Calculated properties

Sulfur-site boron in zinc-blende ZnS (F-43m) was studied in DD-RSH-CAM, where its spectral width of the emission at T = 300 K (h⁺ capture, initial q = -1) equals 0.43 eV.

Within hybrid DFT (HSE06), aluminum-site manganese in Al8SbAs7 (F-43m) (ordered alloy, 16e site, 3 As + 1 Sb neighbours at a mean 2.49 Å) (remark: this method missed its lab check on levels) is found to have a FWHM at 300 K of the luminescence from electron capture by a centre of charge 0 of 0.22 eV.

Ni on Ta's site in ferroelectric LiTaO3 (R3c) was studied in hybrid DFT (HSE06) (remark: a charge may not be stable; this method missed its lab check on levels), where its FWHM at 300 K of the luminescence from electron capture by a centre of charge -2 equals 0.80 eV.

Within hybrid DFT (HSE06), aluminum-site calcium in GaAl7N8 (Cm) (atomically ordered alloy, substitution at the 2a Wyckoff site, 4 neighbouring N atoms, average site–N distance 1.90 Å) (remark: a lower state may be missing; not checked against measurements) is found to have a FWHM at 300 K of the luminescence from electron capture by a centre of charge 0 of 0.60 eV.

Within hybrid DFT (HSE06), interstitial C in Zn4SeS3 (P-43m) (an ordered alloy) (remark: a lower state may be missing; this method missed its lab check on levels) is found to have a FWHM at 300 K of the luminescence from electron capture by a centre of charge +1 of 0.46 eV.

Within hybrid DFT (HSE06), Sr on Nb's site in B-Nb2O5 (C2/c) (remark: a charge may not be stable) is found to have a FWHM at 300 K of the luminescence from electron capture by a centre of charge 0 of 0.82 eV.

Within DD-RSH-CAM, Bi on Cd's site in wurtzite CdS (P63mc) (remark: a charge may not be stable) is found to have a FWHM at 300 K of the luminescence from electron capture by a centre of charge +2 of 0.36 eV.

Within hybrid DFT (HSE06), C on Ga's site in GaAlSb2 (P-4m2) (an ordered alloy) (remark: this method missed its lab check on levels) is found to have a spectral width of the emission at T = 300 K (h⁺ capture, initial q = 0) of 0.19 eV.

Within hybrid DFT (HSE06), Ir on Hf's site in 1T-HfS2 (P-3m1) is found to have a FWHM at 300 K of the luminescence from electron capture by a centre of charge 0 of 0.32 eV.

Aluminum-site carbon in Ga7AlAs8 (F-43m) (ordered alloy) was studied in DD-RSH-CAM (remark: this method missed its lab check on levels), where its spectral width of the emission at T = 300 K (h⁺ capture, initial q = 0) equals 0.19 eV.

Within DD-RSH-CAM, Nb on In's site in InAl3P4 (P-43m) (an ordered alloy) is found to have a FWHM at 300 K of the luminescence from electron capture by a centre of charge +1 of 0.24 eV.

An iron interstitial in Al7BN8 (Cm) (ordered alloy) was studied in DD-RSH-CAM (remark: a lower state may be missing; this method missed its lab check on levels), where its FWHM at 300 K of the luminescence from electron capture by a centre of charge +2 equals 0.81 eV.